{"compound": "NbW4", "space_group": "R-3m", "method": "r²SCAN+rVV10", "B_0 [GPa]": 295}
{"compound": "Co2GaGe", "space_group": "Fm-3m", "method": "r2SCAN meta-GGA", "B_0 [GPa]": 183}
{"compound": "Mg2NbN3", "space_group": "P21/c", "method": "r2SCAN meta-GGA", "B_0 [GPa]": 167}
{"compound": "Ba4Si3Br2", "space_group": "P2_1/m", "method": "r²SCAN+rVV10", "B_0 [GPa]": 26}
{"compound": "Mn3FeGe2", "space_group": "Amm2", "method": "r2SCAN meta-GGA", "B_0 [GPa]": 97}
{"compound": "YZr2N", "space_group": "Cmmm", "method": "r2SCAN meta-GGA", "B_0 [GPa]": 100}
{"compound": "Ti6GaC4", "space_group": "Cmcm", "method": "r2SCAN meta-GGA", "B_0 [GPa]": 197}
{"compound": "thulium nitride", "space_group": "Fm-3m", "method": "r2SCAN meta-GGA", "B_0 [GPa]": 188}
{"compound": "CaRh2O4", "space_group": "Pnma", "method": "r²SCAN+rVV10", "B_0 [GPa]": 210}
{"compound": "rock salt magnesium oxide", "method": "r²SCAN+U", "B_0 [GPa]": 167, "expt.": "bulk modulus 167 GPa (rock-salt, extrapolated to the athermal limit)"}
{"compound": "Sr2Rh", "space_group": "Fm-3m", "method": "r2SCAN meta-GGA", "B_0 [GPa]": 34}
{"compound": "Mg2Mn3O8", "space_group": "P6_3mc", "method": "r²SCAN+U", "B_0 [GPa]": 158}